r2SCAN meta-GGA run on RhCd3Cu4 (space group I4/mmm) finished: D(E) averaged from about 0.2 eV below to about 0.2 eV above EF = 0.350 states/eV per atom
SOGGA run on Ni2Cu2InBi (space group P-6m2) finished: D(E) averaged from about 0.2 eV below to about 0.2 eV above EF = 0.292 states/eV per atom
rMS-RPBEl run on Sc4TiCd5 (space group P4/mmm), +1% isotropic strain within the (110) plane finished: D(E) averaged from about 0.2 eV below to about 0.2 eV above EF = 0.797 states/eV per atom, spin polarization near EF = 1.54 %, maximum spin magnetic moment on a single atom = 0.935 μB
TM run on CoPdSe3 (space group R3c) finished: D(E) averaged from about 0.2 eV below to about 0.2 eV above EF = 0.665 states/eV per atom
SCAN run on BaScB2O6 (space group R-3), +2% uniaxial strain along [1-100] finished: D(E) averaged from about 0.2 eV below to about 0.2 eV above EF = 0.490 states/eV per atom
r2SCAN meta-GGA run on W3MoSi2 (space group Fmm2) finished: D(E) averaged from about 0.2 eV below to about 0.2 eV above EF = 0.574 states/eV per atom
r2SCAN meta-GGA run on RhCu3 (space group I4/mmm), shear strain of +2.4% between the [100] and [001] directions finished: D(E) averaged from about 0.2 eV below to about 0.2 eV above EF = 0.592 states/eV per atom, average Fermi velocity = 2.263 10⁵ m/s, strain energy = 2.163 meV/atom, τ = 2.338 GPa
optB88-vdW run on Zr2Ti2Zn (space group Cmmm), at the lattice parameters of Zr2Ti2Ag finished: D(E) averaged from about 0.2 eV below to about 0.2 eV above EF = 1.295 states/eV per atom
GGA-PBEsol run on NiAs-type VS, under 7.5 GPa finished: D(E) averaged from about 0.2 eV below to about 0.2 eV above EF = 0.662 states/eV per atom, average Fermi velocity = 4.023 10⁵ m/s
GGA-PBEsol run on Co5Al (space group P-62m), under 8 GPa finished: D(E) averaged from about 0.2 eV below to about 0.2 eV above EF = 1.259 states/eV per atom, spin polarization near EF = -62.55 %, maximum spin magnetic moment on a single atom = 1.346 μB, magnetocrystalline anisotropy per atom (positive favours an easy axis over an easy plane) = -0.002 meV/atom, magnetocrystalline anisotropy energy density (positive for an easy axis) = -0.028 MJ/m³, element-resolved orbital moment for the most magnetic element = 0.062 μB
r2SCAN meta-GGA run on InNi4Ga3 (space group R-3m) finished: D(E) averaged from about 0.2 eV below to about 0.2 eV above EF = 0.430 states/eV per atom
GGA-PBEsol run on NbMo8 (space group I4/mmm), +1% biaxial strain in (001), no Poisson relaxation finished: D(E) averaged from about 0.2 eV below to about 0.2 eV above EF = 0.572 states/eV per atom, strain energy = 6.095 meV/atom, mean biaxial stress (tension positive) = 6.097 GPa
SOGGA run on CaAg6Ge2 (space group P4/mmm), +2% isotropic strain within the (001) plane finished: D(E) averaged from about 0.2 eV below to about 0.2 eV above EF = 0.269 states/eV per atom, strain energy = 3.542 meV/atom, mean biaxial stress (tension positive) = 1.607 GPa
GGA-PBEsol run on Ba2SnBi2 (space group Ibam), on the lattice of Ba2ZnBi2 finished: D(E) averaged from about 0.2 eV below to about 0.2 eV above EF = 0.483 states/eV per atom
HSE06 hybrid DFT run on Hf2CSe MAX phase, +2.4% isotropic strain within the (0001) plane finished: D(E) averaged from about 0.2 eV below to about 0.2 eV above EF = 0.132 states/eV per atom
HISS run on Nb8Au (space group I4/mmm) finished: D(E) averaged from about 0.2 eV below to about 0.2 eV above EF = 0.693 states/eV per atom